| Formula | Symmetry | System | Method | Result |
|---|---|---|---|---|
| chalcopyrite InLiTe2 | #122 | gap: G0W0, wavelength: 589, thickness: 500 | r2SCAN+rVV10 | theoretical Kane parameter E_p for the transition across the lowest direct bandgap 2.77 eV |
| Sb4B2O9 | P21 | gap: HSE06, wavelength: 589, thickness: 500 | DFT (r2SCAN) | theoretical Kane parameter E_p for the transition across the lowest direct bandgap 0.00 eV |
| Hg2GeTe4 | #19 | - | r2SCAN+rVV10 | theoretical Kane parameter E_p for the transition across the lowest direct bandgap 1.88 eV; theoretical offset of the absorption edge above E_g 0.29 eV |
| SiP4SeCl2 | #2 | gap: HSE06, wavelength: 589, thickness: 500 | DFT (r2SCAN) | theoretical Kane parameter E_p for the transition across the lowest direct bandgap 1.71 eV |
| BeMg19Se19S | #160 | gap: G0W0, wavelength: 589, thickness: 500 | DFT (r2SCAN) | theoretical Kane parameter E_p for the transition across the lowest direct bandgap 0.03 eV |
| ScNbO4 | I-4m2 | gap: HSE06, wavelength: 193, thickness: 500 | DFT (r2SCAN) | theoretical Kane parameter E_p for the transition across the lowest direct bandgap 1.96 eV |
| ordered Ga0.5Al0.5Sb | #115 | - | r2SCAN+rVV10 | theoretical Kane parameter E_p for the transition across the lowest direct bandgap 8.83 eV |
| Ge6S7 | #63 | - | r2SCAN+D4 | theoretical Kane parameter E_p for the transition across the lowest direct bandgap 1.76 eV |